First-principles data

LAK on r²SCAN geometries run on InGaZnO4 (amorphous), H atom (neighbours In at 1.78 Å (which has 4 O), In at 2.17 Å (5 O); nearest O at 2.44 and 2.71 Å) at an O vacancy holding two H (charge 0; as two H on metals; the missing O was bonded to 1 In, 1 Ga and 1 Zn; nearest metals Ga at 1.9 Å, Zn at 2.3 Å, In at 2.5 Å, Ga at 2.8 Å and Ga at 3.1 Å) (remark: such values missed their lab check, which had only other elements; a learned potential made the glass; includes a lasting rearrangement of the glass) finished: ²H C_Q = 0.060 MHz, EFG asymmetry parameter η = 0.11